DFT results

According to PBEsol, InAlSb2 in R3m (+2% biaxial strain in the (0001) plane) has a lowest Γ-point phonon frequency excluding acoustic modes (imaginary reported as negative) of 39.92 1/cm.

At the PBEsol level, Sr2Ge3O8 in C2/m shows a cell volume per atom of 12.7 Å³ per atom.

According to rev-vdW-DF2, OsTa4 in I4/m has a cell volume per atom of 17.0 Å³ per atom.

At the HSE06 level, barium aluminum niobate (Ba2AlNbO6) in Fm-3m shows a calculated band gap Eg of 4.56 eV.